Simulation summary

With vdW-DF2, we obtain for GeSi4C4Sn [I-4] (+1.5% strain along [001], no Poisson relaxation) a calculated band gap of 1.45 eV.

With hybrid DFT (HSE06), we obtain for CsK4Cl5 [Immm] (at the lattice parameters of CsRb4Cl5) a calculated band gap of 5.91 eV.

Calculations on AgCu2Al [P4/mmm] with hybrid DFT (HSE06) yield a calculated band gap of 0.00 eV.

With hybrid DFT (HSE06), we obtain for InAl3Sb4 [I-42m] (+2% biaxial strain in the (100) plane, other dimensions held) a calculated band gap of 1.31 eV.

With DFT (r2SCAN), we obtain for AgPO3 [C2/m] (at the lattice parameters of AgAsO3) a calculated band gap of 1.09 eV.

With hybrid DFT (HSE06), we obtain for SnHfO4 [Pmmm] (at the lattice parameters of SnGeO4) a calculated band gap of 5.32 eV.

With r2SCANh, we obtain for Li2TaNb5O16 [P1] a calculated band gap of 4.21 eV.

With SOGGA, we obtain for YSi2 [P6/mmm] (ε_[0001] = -0.8%, uniaxial) a calculated band gap of 0.00 eV. Experimentally, unstrained YSi2 (phase not stated) has a band gap of 0 eV (metallic, no gap).